Calculated properties

compound; symmetry; case; method; remark; result
β-cristobalite SiO2; I-42d; +4.5% biaxial strain in the (100) plane, other dimensions held; PET-MAD-S 1.6+D3(BJ) (machine-learned potential); -; "total energy per atom referenced to zero strain 22.00 meV atom⁻¹; average in-plane stress (σxx + σyy)/2 (tensile > 0) 5.106 GPa"
LiO; P42/mnm; +1.6% uniaxial strain along [100]; GGA-PBEsol; -; "total energy per atom referenced to zero strain -0.019 meV atom⁻¹; uniaxial stress (+ tensile, − compressive) -0.050 GPa"
Hg2ZnSeTe2; Imm2, no. 44; -3.6% strain applied along the [100] axis; GGA-PBEsol; -; "total energy per atom referenced to zero strain 5.979 meV atom⁻¹; uniaxial stress (+ tensile, − compressive) -1.768 GPa"
sodium palladium hydride (Na2PdH6); Fm-3m, no. 225; +2% strain applied along the [001] axis; r2SCAN meta-GGA; -; "total energy per atom referenced to zero strain 0.504 meV atom⁻¹; uniaxial stress (+ tensile, − compressive) 0.759 GPa"
GeSiO4; Cmmm; -1% biaxial strain in the (001) plane; GGA-PBEsol; -; "total energy per atom referenced to zero strain 2.757 meV atom⁻¹; average in-plane stress (σxx + σyy)/2 (tensile > 0) -4.741 GPa"
ordered Si0.5Ge0.25Sn0.25; Fmm2, no. 42; +1% strain applied along the [001] axis; PBE0; doubtful: the k-mesh, or the interpolation on it, may be too coarse; "total energy per atom referenced to zero strain 0.785 meV atom⁻¹; uniaxial stress (+ tensile, − compressive) 1.176 GPa"
CaHOF; R3m, no. 160; under biaxial strain of +0.8% in the (0001) plane; r²SCAN+D4; -; "total energy per atom referenced to zero strain 0.701 meV atom⁻¹; average in-plane stress (σxx + σyy)/2 (tensile > 0) 1.030 GPa"
SrCuTeF; P4/nmm; +2.4% uniaxial strain along [100], other dimensions held; DFT-LDA; -; "total energy per atom referenced to zero strain 3.779 meV atom⁻¹; uniaxial stress (+ tensile, − compressive) 2.941 GPa"
ordered Zn0.4Cd0.6S0.2Se0.8; Imm2, no. 44; under biaxial strain of +0.75% in the (001) plane; GGA-PBEsol; -; "total energy per atom referenced to zero strain 0.489 meV atom⁻¹; average in-plane stress (σxx + σyy)/2 (tensile > 0) 0.415 GPa"
Rb2OsO2F4; C2/m, no. 12; +2.25% [010]/[100] shear strain; r²SCAN-L; -; "total energy per atom referenced to zero strain 0.453 meV atom⁻¹; τ_shear 0.395 GPa"
Zn6SeSTe4; I222, no. 23; (010) biaxial strain, ε∥ = -2.4%, ε⊥ = 0; GGA-PBEsol; -; "total energy per atom referenced to zero strain 12.68 meV atom⁻¹; average in-plane stress (σxx + σyy)/2 (tensile > 0) -3.906 GPa"
ordered Zn0.5Hg0.5TiO3; R3, no. 146; +2.4% strain applied along the [0001] axis; PET-OMAD-S (machine-learned potential); -; "total energy per atom referenced to zero strain 2.988 meV atom⁻¹; uniaxial stress (+ tensile, − compressive) 3.620 GPa"
ZrGeO4 (zirconium germanate); Cmmm, no. 65; (001) biaxial strain, ε∥ = +3%, ε⊥ = 0; GGA-PBEsol; -; "total energy per atom referenced to zero strain 26.16 meV atom⁻¹; average in-plane stress (σxx + σyy)/2 (tensile > 0) 11.51 GPa"
1T-platinum disulfide; P-3m1, no. 164; +2.25% [1-100]/[0001] shear strain; GFN1-xTB (tight binding); -; "total energy per atom referenced to zero strain -57.68 meV atom⁻¹; τ_shear 2.265 GPa"
CuInTe2; I-42d; -3% uniaxial strain along [100], other dimensions held; SCAN+rVV10; -; "total energy per atom referenced to zero strain 7.343 meV atom⁻¹; uniaxial stress (+ tensile, − compressive) -2.156 GPa"
orthorhombic lanthanum tantalate; -; under biaxial strain of +3% in the (100) plane; rev-vdW-DF2; -; "total energy per atom referenced to zero strain 14.47 meV atom⁻¹; average in-plane stress (σxx + σyy)/2 (tensile > 0) 5.852 GPa"